{"compound": "AlNiCoTi", "space_group": "F-43m", "method": "DFT-r2SCAN", "net magnetization [μ_B/atom]": 0.50}
{"compound": "Mo5N3", "space_group": "P63/mmc", "method": "DFT-r2SCAN", "net magnetization [μ_B/atom]": 0.00}
{"compound": "Co2O3", "space_group": "R-3c", "method": "DFT-r2SCAN", "net magnetization [μ_B/atom]": 0.00}
{"compound": "Ti3Sn9O16", "space_group": "C222", "method": "DFT-r2SCAN", "net magnetization [μ_B/atom]": 0.00}
{"compound": "Sn2AgY", "space_group": "P4/mmm", "method": "DFT-r2SCAN", "net magnetization [μ_B/atom]": 0.00}
{"compound": "ordered Ga0.25Al0.75N", "space_group": "Cm", "method": "DFT-r2SCAN", "net magnetization [μ_B/atom]": 0.00}
{"compound": "AgB3O5", "space_group": "P21212", "method": "DFT-HSE06", "net magnetization [μ_B/atom]": 0.00}
{"compound": "Co2BaGe2", "space_group": "I4/mmm", "method": "DFT-r2SCAN", "net magnetization [μ_B/atom]": 0.00}
{"compound": "W7TaTiCsSi18N36", "space_group": "P-6m2", "method": "DFT-r2SCAN", "net magnetization [μ_B/atom]": 0.00}
{"compound": "TaSc2N3", "space_group": "Pnma", "method": "DFT-r2SCAN", "net magnetization [μ_B/atom]": 0.00}
{"compound": "ZnTa3Te6", "space_group": "P6322", "method": "DFT-r2SCAN", "net magnetization [μ_B/atom]": 0.00}
{"compound": "BaSi3O7", "space_group": "P21", "method": "DFT-HSE06", "net magnetization [μ_B/atom]": 0.00}